Formula; Symmetry; Case; Functional; Remark; Largest spin moment on one atom [μB]
Rb4IrO4; No. 87; (100) facet, d_slab = 16.3 Å; HISS; not the ground state; 1.538